Within HSE06 + SOC, In0.3125Al0.6875As/Al0.5Ga0.5As0.625Sb0.375 on In0.375Al0.625As(001) is found to have an E<sub>c</sub>(Al<sub>0.5</sub>Ga<sub>0.5</sub>As<sub>0.625</sub>Sb<sub>0.375</sub>) - E<sub>c</sub>(In<sub>0.3125</sub>Al<sub>0.6875</sub>As) of 0.111 eV, an E<sub>v</sub>(In<sub>0.3125</sub>Al<sub>0.6875</sub>As) - E<sub>v</sub>(Al<sub>0.5</sub>Ga<sub>0.5</sub>As<sub>0.625</sub>Sb<sub>0.375</sub>) of -0.460 eV, a calculated E<sub>g</sub>(In<sub>0.3125</sub>Al<sub>0.6875</sub>As) of 1.83 eV and a calculated E<sub>g</sub>(Al<sub>0.5</sub>Ga<sub>0.5</sub>As<sub>0.625</sub>Sb<sub>0.375</sub>) of 1.49 eV.